DFT results

Within transition-state theory on ωB97M-V//r2SCAN+rVV10, the reaction Ru(tmm)(CO)3 → Ru(tmm)(CO)2* + CO (Ru(tmm)(CO)3 = tricarbonyl(trimethylenemethane)ruthenium) on SiO₂(101) (α-cristobalite, 4.9 Si-H/nm²) (10 Pa gas pressure, 1.63 nm² cell) (remark: r2SCAN+rVV10 missed its lab check on sticking probabilities; a higher saddle may lie on the way) is found to have a log10(net TOF / s⁻¹) at 150 °C, without competing reactions of -14.3, a log10(net TOF / s⁻¹) at 250 °C, without competing reactions of -11.4, a log10(net TOF / s⁻¹) at 350 °C, without competing reactions of -9.4 and a log10(net TOF / s⁻¹) at 450 °C, without competing reactions of -8.0.

The reaction AlCl3 → AlCl2* + Cl* at a full inhibitor layer of aniline (bound by aniline → C6H6N* + ½ H2; 2.0 per nm²), less one molecule per cell, on bare tungsten(110) (10 Pa gas pressure, 1.48 nm² cell) was studied in transition-state theory on optB88-vdW//r2SCAN+rVV10 (remark: not checked against measurements; the product can fall back, so it assumes a further step that takes 1 s; with estimated vibrations), where its log10(net TOF / s⁻¹) at 150 °C, without competing reactions equals 2.3, its log10(net TOF / s⁻¹) at 250 °C, without competing reactions equals 1.9 and its log10(net TOF / s⁻¹) at 350 °C, without competing reactions equals 1.6.

The reaction Hf(OtBu)4 → Hf(OtBu)3* + OtBu* (Hf(OtBu)4 = tetrakis(tert-butoxo)hafnium) at a full inhibitor layer of ethanol (bound by EtOH → C2H5O* + ½ H2; 5.7 per nm²) on bare ruthenium(0001) (10 Pa gas pressure, 1.57 nm² cell) was studied in transition-state theory on r2SCAN+rVV10 (remark: not checked against measurements; from a constrained structure, not a true saddle; the final products' energy is unknown; the inhibitors move aside, over an unknown barrier; with estimated vibrations), where its log10(net TOF / s⁻¹) at 150 °C, without competing reactions equals -36.7, its log10(net TOF / s⁻¹) at 250 °C, without competing reactions equals -30.7 and its log10(net TOF / s⁻¹) at 350 °C, without competing reactions equals -26.6.

Within transition-state theory on HSE06-D3(BJ)//r2SCAN+rVV10, the reaction [C5H13O2Si]* + Ru(tmm)(CO)3 → [C5H13O2Si]Ru(tmm)(CO)2* + CO (Ru(tmm)(CO)3 = tricarbonyl(trimethylenemethane)ruthenium) at a full inhibitor layer of trimethoxy(propyl)silane (bound by Si(nPr)(OMe)3 + H* → SiC5H13O2* + CH4O; 2.5 per nm²) on a-HfO₂ slab with 6.7 surface OH per nm² (10 Pa gas pressure, 1.19 nm² cell) (remark: not checked against measurements; one patch of a glass that a learned potential made; with estimated vibrations) is found to have a log10(net TOF / s⁻¹) at 150 °C, without competing reactions of -17.6, a log10(net TOF / s⁻¹) at 250 °C, without competing reactions of -14.3 and a log10(net TOF / s⁻¹) at 350 °C, without competing reactions of -12.1.

The reaction O-[C3H9Si]* + Mo(NtBu)2(NMe2)2 → O-Mo(NtBu)2(NMe2)* + [C3H9Si]NMe2 (Mo(NtBu)2(NMe2)2 = bis(tert-butylimido)bis(dimethylamido)molybdenum) at a full inhibitor layer of (dimethylamino)trimethylsilane (bound by SiMe3(NMe2) + H* → SiC3H9* + C2H7N; 2.7 per nm²) on a-Al₂O₃ slab with 7.2 surface OH per nm² (10 Pa gas pressure, 1.11 nm² cell) was studied in transition-state theory on HSE06-D3(BJ)//r2SCAN+rVV10 (remark: not checked against measurements; crowded by its periodic images; one patch of a glass that a learned potential made; the slab has a lower form; with estimated vibrations), where its log10(net TOF / s⁻¹) at 150 °C, without competing reactions equals -23.7, its log10(net TOF / s⁻¹) at 250 °C, without competing reactions equals -20.2 and its log10(net TOF / s⁻¹) at 350 °C, without competing reactions equals -17.9.

The reaction N-H* + MoOF4 → N-MoOF3* + HF at a full inhibitor layer of acetylacetone (enol) (bound by Hacac + NH2* → C5H7O2* + NH3; 3.4 per nm²), less one molecule per cell, on a-Si₃N₄ slab terminated by NH₂ (4.3 nm⁻²) and NH (4.3 nm⁻²) (10 Pa gas pressure, 1.16 nm² cell) was studied in transition-state theory on optB88-vdW//r2SCAN+rVV10 (remark: not checked against measurements; its edge-sharing tetrahedra may be unusually reactive; one patch of a glass that a learned potential made; the slab has a lower form; with estimated vibrations), where its log10(net TOF / s⁻¹) at 250 °C, without competing reactions equals -5.5, its log10(net TOF / s⁻¹) at 400 °C, without competing reactions equals -4.4 and its log10(net TOF / s⁻¹) at 550 °C, without competing reactions equals -3.6.

The reaction Mo(MeCp)(CO)2(NO) → O* + C8H7MoNO2* (Mo(MeCp)(CO)2(NO) = dicarbonyl(methylcyclopentadienyl)(nitrosyl)molybdenum) at a full inhibitor layer of acetic acid (bound by AcOH → C2H3O* + O* + ½ H2; 3.9 per nm²) on bare molybdenum(110) (10 Pa gas pressure, 1.54 nm² cell) was studied in transition-state theory on r2SCAN+rVV10 (remark: not checked against measurements; from a constrained structure, not a true saddle; with estimated vibrations), where its log10(net TOF / s⁻¹) at 150 °C, without competing reactions equals 4.2, its log10(net TOF / s⁻¹) at 250 °C, without competing reactions equals 4.2 and its log10(net TOF / s⁻¹) at 350 °C, without competing reactions equals 4.1.